crystal, symmetry, case, method, energy difference ΔE with respect to the R3m arrangement having 14% dissimilar-atom pairs [meV atom⁻¹]
Al4Ga3As7, R3m, R3m order with 43% unlike pairs, PET-OMat-S (machine-learned potential), 0.127
Zn7S4Se3, R3m, R3m order with 43% unlike pairs, Stillinger-Weber (force field), 2.359